Calculations on nickel monophosphide (Pbca, No. 61) with rev-vdW-DF2 yield a ΔE(Pnma − this structure) of 0.007 eV/atom and a ΔE(Cmc21 − this structure) of 0.005 eV/atom.